Computed values

compound, system, method, remark, result
Cl⁺ fragment ion production via e⁻ + HfH2Cl → HfH2 + Cl⁺ + 2e⁻ in the gas phase, -, PBE0-D3(BJ)//ωB97X-D3(BJ), not checked against measurements, 0 K thermochemical threshold energy 18.42 eV
single gas-phase pair of neutral Na and Te atoms, "state: lowest found, energy reference: free atoms", scalar-relativistic r2SCAN, not checked against measurements, energy relative to the separated atoms at R = 0.7 Å 396.7 eV; energy relative to the separated atoms at R = 0.8 Å 251.0 eV; energy relative to the separated atoms at R = 0.9 Å 156.4 eV; energy relative to the separated atoms at R = 1 Å 98.24 eV; energy relative to the separated atoms at R = 1.1 Å 63.02 eV; energy relative to the separated atoms at R = 1.2 Å 41.48 eV
CCCCC* → CCCC* + C* on Ir(111), -, r2SCAN+rVV10//rev-vdW-DF2, the same calculation in rev-vdW-DF2 missed its lab check, activation energy from the adsorbed reactant 1.16 eV
the gas-phase silylation Al(CH3)2Cl + SiH4 → Al(SiH3)(CH3)Cl + CH4, -, transition-state theory with Eckart tunneling on CCSD(T)//ωB97X-D3(BJ), not checked against measurements, log₁₀ of the second-order rate constant (cm³ molecule⁻¹ s⁻¹) in the infinite-pressure limit at 100 °C -33.9; log₁₀ of the second-order rate constant (cm³ molecule⁻¹ s⁻¹) in the infinite-pressure limit at 200 °C -29.6; log₁₀ of the second-order rate constant (cm³ molecule⁻¹ s⁻¹) in the infinite-pressure limit at 300 °C -26.6; log₁₀ of the second-order rate constant (cm³ molecule⁻¹ s⁻¹) in the infinite-pressure limit at 400 °C -24.5
a-SiO2 slab with 4.1 surface OH per nm², "reaction O-H* + TiCl4 → O-TiCl3* + HCl at a full inhibitor layer of bis(dimethylamino)dimethylsilane (bound by SiMe2(NMe2)2 + H* → SiC4H12N* + C2H7N; 2.1 per nm²), less one molecule per cell,, 1.45 nm² surface unit cell, gas-phase pressure of 10 Pa", transition-state theory on HSE06-D3(BJ)//r2SCAN+rVV10, not checked against measurements; a higher saddle may lie on the way; an unconfirmed saddle; one patch of a glass that a learned potential made; the reference layer relaxed to a lower form; the slab has a lower form; with estimated vibrations, "Arrhenius activation energy for reaction from the adsorbed state (250 °C) 0.56 eV; common logarithm of the forward reaction rate coefficient (per second, from the adsorbed state) at 250 °C 7.6; log10 kr (reverse reaction, kr in s⁻¹) at 250 °C 11.2; decadic logarithm of the reaction probability per incident molecule at 250 °C -3.6"
reaction Al(Me-amd)(CH3)2* → Al(Me-amd)(CH3)* + CH3* on Ru(10-11), "Me-amd: N,N'-dimethylacetamidinate", r2SCAN+rVV10//rev-vdW-DF2, the same calculation in rev-vdW-DF2 missed its lab check; the saddle is mainly another motion than the bond's breaking, activation energy from the adsorbed reactant 0.06 eV; energy of the activated complex relative to the reactant in the gas phase -3.56 eV
hafnium-doped wurtzite Al0.67Sc0.33N (12.5% of the cation sites) with 4.17% compensating cation vacancies, "fully relaxed, single Al24Sc16Hf6N48 SQS", LDA, the same calculation in r2SCAN+rVV10 missed its lab check, "high-frequency dielectric constant perpendicular to the c axis 5.86; extraordinary component of the high-frequency dielectric tensor, E ∥ c 6.42"
reaction Pt(MeCp)(CH3)3* → Pt(CH3)3* + (MeCp)* on Si-terminated PtSi(011) (axes b < a < c), -, optB88-vdW//rev-vdW-DF2, the same calculation in rev-vdW-DF2 missed its lab check; further bonds break past the saddle, activation energy from the adsorbed reactant 0.80 eV; energy of the activated complex relative to the reactant in the gas phase -0.31 eV